DFT (PBEsol) run on PbSe in P63/mmc finished: density = 8.262 g/cm³, mean distance to the nearest neighbour = 3.069 Å, lattice constant a = 4.213 Å, lattice constant c = 7.483 Å, mean distance from the Se site to its 6 nearest neighbours = 3.069 Å; vs measured: PbSe (clausthalite, cubic, Fm-3m): density = 8.1 g/cm³ (single crystal)
EAM (force field) run on TiW₆ in R3̄m, rhombohedral (remark: without LO-TO splitting) finished: top optical phonon = 285 cm-1